Formula & Symmetry & Functional & Result & experimental value \\
\hline
MgTcO₃ & R3c, No. 161 & HSE06 & calculated least direct gap 2.95 eV; density 5.39 g/cm³; energy above competing phases 16 meV/atom & - \\
Y₂Ni₂S₅ & Pnma, No. 62 & r2SCAN+rVV10 & calculated least direct gap 0.39 eV & - \\
ZrTa₂O₇ & P2₁/c, No. 14 & r2SCAN+rVV10 & calculated least direct gap 3.91 eV & - \\
AgBSe2 & I-42d & HSE06 & calculated least direct gap 2.62 eV & - \\
LiRuO3 & R3c & HSE06 & calculated least direct gap 1.88 eV; density 5.42 g/cm³; energy above competing phases 35 meV/atom & - \\
double perovskite NaLa₂RuO₆ & - & HSE06 & calculated least direct gap 2.82 eV & - \\
Mo₂OBr₂Cl₄ & P1̄, No. 2 & HSE06 & calculated least direct gap 1.57 eV & - \\
Co₂O(PO₄) & P4₁22, No. 91 & HSE06 & calculated least direct gap 1.88 eV & - \\
Ge₂TaO₆ & R3̄, No. 148 & r2SCAN & calculated least direct gap 3.93 eV & - \\
SrCuCrF6 & P-1 & r2SCAN+U & calculated least direct gap 1.78 eV & - \\
Li₃La₃As₄ & I4̄3d, No. 220 & HSE06 & calculated least direct gap 0.80 eV; calculated band gap with spin-orbit coupling 0.67 eV & - \\
MgSe & Pm-3n & r2SCAN+rVV10 & calculated least direct gap 2.87 eV & MgSe (zinc blende, F-43m): band gap 4.05 eV (300 K) \\
HfMoO₅ & Pbcm, No. 57 & r2SCAN+rVV10 & calculated least direct gap 1.26 eV & - \\
α-B2O3 & P3121 & HSE06 & calculated least direct gap 8.77 eV & - \\
Si₃BN₅ & P6̄, No. 174 & r2SCAN & calculated least direct gap 3.03 eV & - \\
Ni2MoO5 & P-1 & r2SCAN+U & calculated least direct gap 2.31 eV & - \\
CoIr₂S₄ & Fd3̄m, No. 227 & HSE06 & calculated least direct gap 1.58 eV & - \\
MgIr2Si4O12 & P-1 & HSE06 & calculated least direct gap 3.77 eV & - \\
Be13Si3B6C2 & P1 & HSE06 & calculated least direct gap 0.54 eV & - \\
Mn₂MoF₇ & C222₁, No. 20 & HSE06 & calculated least direct gap 3.85 eV; calculated band gap with spin-orbit coupling 3.82 eV; density 4.15 g/cm³; energy above competing phases 27 meV/atom & - \\
Ta₂O₄(CO₃) & P2₁/c, No. 14 & r2SCAN & calculated least direct gap 3.35 eV & - \\
CuMnFeO₄ & P4₁22, No. 91 & r2SCAN & calculated least direct gap 0.97 eV & - \\
Co2Zr2TaN5 & Cm & r2SCAN+rVV10 & calculated least direct gap 0.67 eV & - \\
FeO & C2/c, No. 15 & r2SCAN+U & calculated least direct gap 1.59 eV & - \\